Simulation summary

Crystal & Space group & System & Method & Result \\
\hline
Sr4ZnS5 & I4/mmm & - & DFT-HSE06 & minimum optical phonon frequency ω_min at the Γ point (imaginary modes negative) -171.7 1/cm \\
BaPd2 & P6/mmm, no. 191 & - & DFT-r2SCAN & minimum optical phonon frequency ω_min at the Γ point (imaginary modes negative) 69.15 1/cm \\
NbIr2Cu & P4/mmm, no. 123 & - & HISS & minimum optical phonon frequency ω_min at the Γ point (imaginary modes negative) 109.7 1/cm \\
MgNiPd2 & P4/mmm, no. 123 & - & DFT-r2SCAN & minimum optical phonon frequency ω_min at the Γ point (imaginary modes negative) 58.92 1/cm \\
K2SnCl2I4 & C2/m & - & r2SCAN+D3(BJ)-ATM & minimum optical phonon frequency ω_min at the Γ point (imaginary modes negative) -28.17 1/cm \\
Ca2Pb3O8 & C2/m, no. 12 & at 5 GPa & DFT-PBEsol & minimum optical phonon frequency ω_min at the Γ point (imaginary modes negative) 69.51 1/cm; mean clamped-ion dielectric constant 4.618; zero-frequency electronic refractive index (directional average) 2.149 \\
AlBiCl6 & P312, no. 149 & - & HSE06+D3 & minimum optical phonon frequency ω_min at the Γ point (imaginary modes negative) 24.59 1/cm \\
TiSi & P4/mmm, no. 123 & on the lattice of TiAl & DFT-PBEsol & minimum optical phonon frequency ω_min at the Γ point (imaginary modes negative) 159.8 1/cm \\
4H-SiC & P6_3mc, no. 186 & - & DFT-r2SCAN & minimum optical phonon frequency ω_min at the Γ point (imaginary modes negative) 199.8 1/cm \\
Cd5Cu & P-3m1 & - & DFT-PBEsol & minimum optical phonon frequency ω_min at the Γ point (imaginary modes negative) 18.88 1/cm \\
Y2H2SeS3 & Pm & - & rVV10 & minimum optical phonon frequency ω_min at the Γ point (imaginary modes negative) 60.64 1/cm \\
Hg5SSe2Te2 & R3m, no. 160 & - & Stillinger-Weber (force field) & minimum optical phonon frequency ω_min at the Γ point (imaginary modes negative) 23.59 1/cm \\